Ba2ZnAsSb in P21/m, (100) surface, 14.9 Å film; DFT-LDA (remark: doubtful: it includes the strain energy of another functional's geometry); surface energy γ 0.38 J m-2
B1 sodium hydride, (001) facet, d_slab = 14.3 Å; HSE06@PBE; ionisation energy 4.92 eV